According to harmonic transition-state theory on optB88-vdW//rev-vdW-DF2, the reaction Ir(C2H4)2(acac)* → Ir(CH3C(O)CC(CH3)O)(C2H4)2* + H* on Ir(211) precovered with 2.2 B per nm² (1.82 nm² cell, acac: acetylacetonate) (remark: the same calculation in rev-vdW-DF2 missed its lab check on clean surfaces' barriers; it may split as it lands; may be too fast, as any rise to the separated fragments isn't counted) has a log10 of the rate constant of the forward reaction in s⁻¹ at 200 °C of 7.9, a log10 of the rate constant of the forward reaction in s⁻¹ at 300 °C of 8.8 and a log10 of the rate constant of the forward reaction in s⁻¹ at 400 °C of 9.4. According to harmonic transition-state theory on rev-vdW-DF2, the dissociation of adsorbed RhCl(CO)2 into adsorbed Rh(CO)2 and Cl on Al-precovered Rh(111) (11.9 Al atoms per nm²) (1.01 nm² cell) (remark: this method missed its lab check on clean surfaces' barriers; a bond is so stretched that an adsorbate may be little more than its pieces; an adsorbed state may be short-lived; it may split as it lands; the search may have missed a lower arrangement of the layer; may be too fast, as any rise to the separated fragments isn't counted) has a log10 of the rate constant of the forward reaction in s⁻¹ at 200 °C of 12.1, a log10 of the rate constant of the forward reaction in s⁻¹ at 300 °C of 12.1 and a log10 of the rate constant of the forward reaction in s⁻¹ at 400 °C of 12.2. According to harmonic transition-state theory on optB88-vdW//rev-vdW-DF2, the surface reaction N2H4(ads) → 2 NH2(ads) on Ru(0001) with C2H5 preadsorbed at a coverage of 5.9 nm⁻² (1.02 nm² cell) (remark: the same calculation in rev-vdW-DF2 missed its lab check on clean surfaces' barriers) has a log10 of the rate constant of the forward reaction in s⁻¹ at 200 °C of 11.3, a log10 of the rate constant of the forward reaction in s⁻¹ at 300 °C of 11.6, a log10 of the rate constant of the forward reaction in s⁻¹ at 400 °C of 11.9 and a log₁₀(k_−1/s⁻¹), reverse step, per site with θ = 1 for each reacting adsorbate, T = 300 °C of -3.8. According to harmonic transition-state theory on rev-vdW-DF2, the surface reaction H2(ad) → 2 H(ad) on Mo(110) with coadsorbed NH (12.5 nm⁻²) (1.12 nm² cell) (remark: this method missed its lab check on clean surfaces' barriers) has a log10 of the rate constant of the forward reaction in s⁻¹ at 200 °C of 10.8, a log10 of the rate constant of the forward reaction in s⁻¹ at 300 °C of 10.8, a log10 of the rate constant of the forward reaction in s⁻¹ at 400 °C of 10.7, a log₁₀(k_−1/s⁻¹), reverse step, per site with θ = 1 for each reacting adsorbate, T = 300 °C of 7.0 and a log10 of the reactive sticking probability at 300 °C, assuming no blocking by the layer of -1.5. At the harmonic transition-state theory on r2SCAN+rVV10//rev-vdW-DF2 level, CH3CH(CH3)CH3(ads) → CH3CH(CH2)CH3(ads) + H(ads) on RuAl(110) with mixed Al/Ru termination (remark: the same calculation in rev-vdW-DF2 missed its lab check on barriers; the slab's lower magnetic state isn't used) shows a log10 of the rate constant of the forward reaction in s⁻¹ at 200 °C of 7.0, a log10 of the rate constant of the forward reaction in s⁻¹ at 300 °C of 8.0, a log10 of the rate constant of the forward reaction in s⁻¹ at 400 °C of 8.7, a log₁₀(k_−1/s⁻¹), reverse step, per site with θ = 1 for each reacting adsorbate, T = 300 °C of 4.4 and a common logarithm of the reaction probability per molecule striking the surface from the gas at 300 °C of -2.0. At the harmonic transition-state theory on rev-vdW-DF2 level, the reaction Al(iPr-amd)I* → AlI* + iPr-amd* on Al-terminated Ni2Al3(10-11) (iPr-amd: N,N'-diisopropylacetamidinate) (remark: this method missed its lab check on barriers) shows a log10 of the rate constant of the forward reaction in s⁻¹ at 200 °C of -3.2, a log10 of the rate constant of the forward reaction in s⁻¹ at 300 °C of -0.2, a log10 of the rate constant of the forward reaction in s⁻¹ at 400 °C of 1.8 and a log₁₀(k_−1/s⁻¹), reverse step, per site with θ = 1 for each reacting adsorbate, T = 300 °C of -3.2. At the harmonic transition-state theory on RPBE//rev-vdW-DF2 level, the reaction Ni(iPr-dad)2* → Ni(iPr-dad)* + iPr-dad* on Ni/Si-terminated NiSi(111) precovered with 3.9 Cl per nm² (1.54 nm² cell, iPr-dad: 1,4-diisopropyl-1,4-diazabutadiene) (remark: includes a transfer of charge that depends on the cell, and is probably overstated; the search may have missed a lower arrangement of the layer; may be too fast, as any rise to the separated fragments isn't counted; the reactant is unbound in this method, so this means little) shows a log10 of the rate constant of the forward reaction in s⁻¹ at 200 °C of -3.7, a log10 of the rate constant of the forward reaction in s⁻¹ at 300 °C of -0.6 and a log10 of the rate constant of the forward reaction in s⁻¹ at 400 °C of 1.6. According to harmonic transition-state theory on RPBE//rev-vdW-DF2, the reaction Hf(CH3)(NH3)Cp2* → Hf(NH3)Cp2* + CH3* on Hf/N-terminated HfN(100) (remark: only an estimate, as no saddle converged) has a log10 of the rate constant of the forward reaction in s⁻¹ at 200 °C of 10.1, a log10 of the rate constant of the forward reaction in s⁻¹ at 300 °C of 10.7, a log10 of the rate constant of the forward reaction in s⁻¹ at 400 °C of 11.0 and a log₁₀(k_−1/s⁻¹), reverse step, per site with θ = 1 for each reacting adsorbate, T = 300 °C of 7.9. According to harmonic transition-state theory on rev-vdW-DF2, loss of one I atom from adsorbed AlHI to the surface, forming AlH* and I*, on Al-terminated NiAl(100) (remark: this method missed its lab check on barriers) has a log10 of the rate constant of the forward reaction in s⁻¹ at 200 °C of 11.1, a log10 of the rate constant of the forward reaction in s⁻¹ at 300 °C of 11.3, a log10 of the rate constant of the forward reaction in s⁻¹ at 400 °C of 11.4 and a log₁₀(k_−1/s⁻¹), reverse step, per site with θ = 1 for each reacting adsorbate, T = 300 °C of 6.4.